Calculated properties

K$_3$Ag$_2$Cl$_6$ (I4/mmm) by r2SCAN+rVV10 -> states at the Fermi level per eV per atom of its element (Ag 4d) 0.26, states at the Fermi level per eV per atom of its element (Cl 3p) 0.12
HgOsCl6 (C2/c) by r2SCAN+rVV10 -> Neel temperature 19 K, mean field temperature 33 K, Curie Weiss temperature -35 K, magnon bandwidth 11 meV, fastest magnon speed 6.5 km/s, slowest magnon speed 3.3 km/s